Calculations on CoPt3Al4 [R3] with DFT-r2SCAN yield a formation enthalpy of -0.89 eV per atom. Calculations on Ir3Zn7 [C2/m] with MACE-MPA-0 (machine-learned potential) yield a formation enthalpy of -0.20 eV per atom. Calculations on monoclinic Ti₃Nb₂C₄ [C2/m] with N12 (remark: doubtful: it includes the strain energy of another functional's geometry) yield a formation enthalpy of -0.76 eV per atom. With SevenNet-0 (machine-learned potential), we obtain for FePt3Ni4 [Immm] a formation enthalpy of -0.07 eV per atom. Calculations on InGaSbBi [I212121] with DFT-HSE06 (remark: doubtful: it includes the strain energy of another functional's geometry) yield a formation enthalpy of -0.13 eV per atom. Calculations on TiNi2Al5 [I4/mmm] with DFT-HSE06 (remark: doubtful: it includes the strain energy of another functional's geometry) yield a formation enthalpy of -0.61 eV per atom. With DFT-HSE06, we obtain for tetragonal Rh₅Ni [P4/mmm] (remark: doubtful: it includes the strain energy of another functional's geometry) a formation enthalpy of 0.05 eV per atom. With optPBE-vdW, we obtain for tetragonal In₅PAs₄ [I4/mmm] (remark: doubtful: it includes the strain energy of another functional's geometry) a formation enthalpy of -0.01 eV per atom. Calculations on tetragonal RuPt [P4/nmm] with DFT-PBEsol yield a formation enthalpy of -0.04 eV per atom. Calculations on LaLuO3 [P3m1] with MACE-MPA-0+D3(BJ) (machine-learned potential) yield a formation enthalpy of -3.71 eV per atom. Calculations on monoclinic Pd₆CuAg₃Sb₂ [Cm] with DFT-HSE06 (remark: doubtful: it relaxed to a cell whose proportions differ from the given one's by over 8%) yield a formation enthalpy of -0.36 eV per atom. Calculations on NaCaNi4In4 [P-1] with r2SCAN+rVV10 yield a formation enthalpy of -0.14 eV per atom. With DFT-r2SCAN, we obtain for CaIrP [I41md] a formation enthalpy of -1.07 eV per atom. With DFT-r2SCAN, we obtain for Zr5TiC6 [C2/m] a formation enthalpy of -1.02 eV per atom. Calculations on monoclinic Co₂Sb₂TeS [P2₁] with DFT-PBEsol yield a formation enthalpy of -0.31 eV per atom. Calculations on tetragonal Zr₄PtSi [P4/mcc] with DFT-PBEsol yield a formation enthalpy of -0.78 eV per atom. Calculations on rhombohedral BaRh₂In [R-3m] with SevenNet-0 (machine-learned potential) yield a formation enthalpy of -0.34 eV per atom. Calculations on hexagonal Mg₃Y₃Ir₂Au [P-62m] with DFT-PBEsol yield a formation enthalpy of -0.66 eV per atom. Calculations on rhombohedral CdHfO₃ [R-3] with DFT-r2SCAN yield a formation enthalpy of -2.84 eV per atom. Calculations on tetragonal Sn₂TiO₄ [P4₂/mbc] with DFT-HSE06 (remark: doubtful: it includes the strain energy of another functional's geometry) yield a formation enthalpy of -2.07 eV per atom. With SevenNet-0 (machine-learned potential), we obtain for monoclinic Zr₃NbBi [C2/m] (remark: doubtful: it relaxed to a cell whose proportions differ from the given one's by over 8%) a formation enthalpy of -0.10 eV per atom. With DFT (LDA), we obtain for tetragonal Cu₄As [I4/m] (remark: doubtful: it includes the strain energy of another functional's geometry) a formation enthalpy of 0.05 eV per atom. Calculations on tetragonal TaW₅Pt₂ [P-4m2] with BEEF-vdW yield a formation enthalpy of -0.02 eV per atom. Calculations on rhombohedral Ti₃Nb₂Al₂ [R-3m] with DFT (LDA) yield a formation enthalpy of -0.23 eV per atom.